DFT results

monoclinic HfO₂(1̄11) hydroxylated to 2.3 bridged and 2.3 terminal OH groups/nm², surface Hf atom (bonded to 6 O, and to O of the adsorbate; 1.5 Å below the adsorbate-free surface's top heavy atom; one of 2 alike) beside intact adsorbed Hf(OiPr)4, coverage 0.57 per nm² | PBEsol ΔSCF on r2SCAN+rVV10 geometries (remark: its lab check passed, but had no case like this; its calibration, in a metal, may not carry over; less sure for a transition metal in a compound) | Hf 4f7/2 binding energy (referenced to the vacuum level of the adsorbate-free surface, calibrated to one measured line) 20.99 eV